- C vacancy near the interface of SiO2 on 4H-SiC(11-20), 0.8 Å into the 4H-SiC from interface 2, at a site bonded to 1 O + 3 Si: HSE06 (remark: one site in one model; the defect moves or rebonds away from this site; includes a wider rearrangement of the stack; this method missed its lab check) position of the +2/0 charge transition level relative to the valence-band maximum of 4H-SiC 2.19 eV, ε(+2/0) relative to the conduction band minimum of 4H-SiC, measured downward 0.94 eV, (+2/0) charge transition level above the VBM of amorphous SiO$_2$ 4.30 eV, energy from the +2/0 transition level up to the amorphous SiO$_2$ CBM 3.17 eV
- O-vacancy defect near the Al$_2$O$_3$–4H-SiC(0001) interface, 4H-SiC(0001)/a-Al$_2$O$_3$, Si face, interface 1, 3.4 Å into a-Al$_2$O$_3$, site coordinated by 3 Al: HISS (remark: one site in one model; one charge is only metastable; includes a wider rearrangement of the stack; not converged with the cell's size; a lower structure may be missing; the same calculation in HSE06 missed its lab check) position of the +2/+1 charge transition level relative to the valence-band maximum of 4H-SiC 3.68 eV